Simulation summary

1. GaN, substitutional B impurity at the Ga site adjacent to a substitutional Cd impurity at the Ga site, charge 0, spin 1/2, about C1 symmetry, nucleus: Ga with 4 N at 1.93 to 2.00 Å, 4.39 Å from the atom with the most spin: HSE06 CQ(⁶⁹Ga) 11.0 MHz, η_EFG 0.66, integrated spin magnetization in the atom's Voronoi volume 0.010 electrons, net s-electron spin within the atom's projector augmented-wave sphere 0.001 electrons, p-orbital spin population in the atom's PAW sphere 0.010 electrons, Nd↑ − Nd↓ in the atom's PAW sphere 0.002 electrons